DFT results

Task: estimate the HSE06 hybrid DFT result for the (11-20) surface of ZrHgS2 (R-3m) (7.2 Å film).
Answer: surface formation energy 0.47 J/m2

Task: estimate the r2SCAN meta-GGA result for the (100) surface of VPd (P4/nmm) (9.2 Å film) (remark: doubtful: the cells may be in different spin or electronic states, so their differences needn't come from the stated change).
Answer: surface formation energy 1.92 J/m2

Task: estimate the r2SCAN meta-GGA result for monoclinic TaIrO₄(1 0 0) (C2/m, no. 12) (11.9 Å film).
Answer: surface formation energy 1.61 J/m2

Q: What does PET-OMat-S (machine-learned potential) give for the (010) surface of Fe4ZnGa (C2/m) (4.0 Å film)?
A: The surface formation energy is 1.86 J/m2.

Task: estimate the GAM result for rhombohedral Y₃N₂(112̄0) (R3̄m, no. 166) (5.2 Å film) (remark: doubtful: it includes the strain energy of another functional's geometry).
Answer: surface formation energy 1.41 J/m2

Task: estimate the DFT (PBEsol) result for the (010) surface of HfNb3C2N2 (Cm) (6.1 Å film) (remark: doubtful: the cells may differ in a second way, such as a distortion that only some of them made, so their differences needn't come from the stated change).
Answer: surface formation energy 3.19 J/m2

Q: What does DFT (PBEsol) give for rhombohedral ScZr₃Ru₄(101̄0) (R3̄m, no. 166) (6.6 Å film)?
A: The surface formation energy is 2.59 J/m2.

Q: What does r2SCAN+SOC give for rhombohedral Y₂PtTe(112̄0) (R3m, no. 160) (12.4 Å film) (remark: doubtful: it includes the strain energy of another functional's geometry)?
A: The surface formation energy is 1.06 J/m2.